Simulation summary

a single adatom of Ni on a one-layer-thick WS2 sheet was studied in r2SCAN+rVV10, where its adatom–S bond length (shortest) at the lowest-barrier diffusion transition state equals 2.02 Å, its height above the topmost atom of the clean surface at the saddle point of the lowest-barrier hop equals 1.07 Å, its net Bader charge at the saddle point of the lowest-energy hopping path equals 0.38 e and its absolute Hirshfeld spin moment of the adatom at the saddle point of the easiest hop equals 0.00 μB.